Task: estimate the DFT-r2SCAN result for an O atom (bonded to 1 In and 2 Zn; 2.24 Å from the defect) at interstitial H (charge -1; as a hydroxyl; nearest metals Ga at 2.3 Å, Zn at 2.4 Å, In at 2.6 Å, Zn at 2.9 Å and In at 3.0 Å) in reduced-density amorphous InGaZnO4 (ρ = 4.75 g cm⁻³) (remark: such values missed their lab check; a learned potential made the glass; metals trap two of the electrons, and in HSE06 such forms are almost never as stable as charge +1).
Answer: C_Q(¹⁷O) 4.49 MHz and η_Q 0.72